At the r2SCAN+rVV10 level, polar orthorhombic (Pca21) ZrO2 with uncompensated vacancies on 1.56% of the O sites (clamped to the polar phase's (001) plane at +2% biaxial strain, in its own lowest orientation, Zr32O63 cell) shows a mean Bader charge of Zr of 2.65 e and a mean Bader charge of O of -1.35 e.

According to r²SCAN, a complex of Zn-site Si and Zn-site Na in wurtzite ZnO (space group P6<sub>3</sub>mc, No. 186) (charge +1, C1 symmetry, local vibrational mode: the 2nd highest of 4) (remark: its lab check passed, but had no case like this) has an isotope shift of the harmonic wavenumber (³⁰Si in place of ²⁸Si at the defect's Si) of -12.1 cm-1 and an isotope shift of the harmonic wavenumber (¹⁸O in place of ¹⁶O at an O 1.67 Å from the defect's Si) of -15.8 cm-1.

According to G₀W₀@r2SCAN + r2SCAN relaxation energies, B on O's site in Zn2SnO4 (space group P4122) (on the 8d site with 2 Zn + 2 Sn neighbours at a mean 2.11 Å) (remark: a lower state may be missing; an unsure finite-size correction; the host's gap may be too narrow; the carriers probably lie mostly on the host's atoms; not converged with the cell's size; not checked against measurements) has a transition level above valence band (+5/+3) of 1.65 eV.

According to HSE06, interstitial O near the interface of monoclinic HfO2(001) on amorphous SiO2 (6.3 Å into the monoclinic HfO2 from interface 1, bonded to 3 Hf + 1 O at charge +2, bonded to 3 Hf at charge -2) (remark: one site in one model) has a net spin moment (charge state 0) of 0.00 μB, a length of the O atom's shortest bond, to O (charge state 0) of 1.453 Å and an intrinsic atomic orbital (IAO) charge of the O atom (charge state 0) of -0.40 e.

At the HSE06 on r2SCAN geometries level, an O atom (bonded to 3 Ga at 1.83 to 2.10 Å) in amorphous Ga<sub>2</sub>O<sub>3</sub> (non-defective cell, melt-quench realization 5) (remark: such values missed their lab check; a learned potential made the glass) shows a quadrupole coupling C_Q of ¹⁷O of 2.77 MHz.

At the rev-vdW-DF2 level, CH<sub>3</sub>* on C<sub>2</sub>H<sub>5</sub>-precovered Ru(0001), 5.9 C<sub>2</sub>H<sub>5</sub> nm⁻² (periodic surface cell of 1.02 square nanometres) (remark: this method missed its lab check on clean surfaces) shows an adsorption energy (negative if bound) of -1.69 eV and a change in adsorption energy from the clean surface (positive if weaker) of 0.79 eV.

According to ωB97M-V//r2SCAN+rVV10, the etch step (*N)2(*NH)Si(NH2) + HBr(g) → (*N)2(*NH)SiBr + NH3(g) (HBr replacing NH2) on NH<sub>2</sub>/NH-terminated β-Si<sub>3</sub>N<sub>4</sub>(0001) (6.0 and 6.0 nm⁻², respectively) (in-plane supercell area: 1.50 nm2) (remark: r2SCAN+rVV10 missed its lab check on barriers; a higher saddle may lie on the way; the saddle covers only a later part of the step) has an activation barrier (from the adsorbed state) of 1.87 eV.

At the RPBE//r2SCAN+rVV10 level, the ligand transfer F* + Zn(CH3)2 → CH3* + ZnF(CH3), which hands CH3 to a top La atom (originally bonded to 9 F) on LaF<sub>3</sub>(0001) (in-plane supercell area: 1.33 nm2) (remark: not checked against measurements; the ligand ends on another atom) shows a reaction energy (from the separated reactants to the separated products) of 1.96 eV and a desorption energy of the gaseous product of 0.21 eV.

According to HSE06, a complex of Ga-site Zn and Ga-site Zn in alpha-GaN (most favourable atomic arrangement for each defect charge) (remark: not checked against measurements) has a change in formation energy at a hydrostatic volume change of -1.5% (charge -1, Fermi level at the valence band top) of 71 meV, a change in formation energy at a hydrostatic volume change of +1.5% (charge -1, Fermi level at the valence band top) of -74 meV, a change in formation energy at -2% biaxial strain in the (001) plane (charge -1, Fermi level at the valence band top) of -16 meV, a change in formation energy at +2% biaxial strain in the (001) plane (charge -1, Fermi level at the valence band top) of -191 meV, a change in formation energy at -1% strain under uniaxial stress along [100] in the most favourable orientation (charge -1, Fermi level at the valence band top) of -80 meV and a change in formation energy at +1% strain under uniaxial stress along [100] in the most favourable orientation (charge -1, Fermi level at the valence band top) of -64 meV.

At the LAK ΔSCF on r2SCAN geometries level, an In atom (with a share of the trapped electrons; neighbours O at 2.08, 2.14, 2.19, 2.29 and 2.43 Å; nearest metal Ga at 2.85 Å; 2.31 Å from the defect) at an O vacancy (charge 0; the missing O was bonded to 3 In and 1 Ga; nearest metals In at 1.5 Å, Ga at 1.8 Å, In at 2.3 Å, In at 2.4 Å and Zn at 3.0 Å) in amorphous 3:1:2 indium-gallium-zinc oxide (remark: not checked against measurements; a learned potential made the glass; it may ionize in a larger cell) shows a core-level In 3d binding-energy shift (relative to its element's mean in the defect-free film) of -0.28 eV.

At the r2SCAN on HSE06 geometries level, a complex of Hf-site W and O-site F in ordered Hf<sub>0.5</sub>Zr<sub>0.5</sub>O<sub>2</sub> (space group Pc, No. 7) (polar orthorhombic phase, Hf and Zr in alternate (001) planes, charge -1, spin 1, on the O site with 2 Hf and 1 Zr at a mean 2.11 Å, about C1 symmetry, nucleus: Zr with 7 O at 2.04 to 2.28 Å, 3.39 Å from the atom with the most spin) (remark: hardly checked against measurements for such a metal; the isotropic part lacks core polarization; in a test radical the isotropic part was over 25% off the all-electron value) shows an axial ⁹¹Zr hyperfine coupling b (A∥ = a + 2b) of 0.49 MHz.

At the HSE06-D3(BJ) on r2SCAN+rVV10 geometries level, a bilayer of GaSe-type GaInS2 (S-In-Ga-S from the bottom) on SnSe2 in AbC BaaB stacking (site order bottom to top, uppercase = anion, coherently strained layers) (remark: not checked against measurements) shows an electrostatic potential step (vacuum above minus below) of 335.4 mV.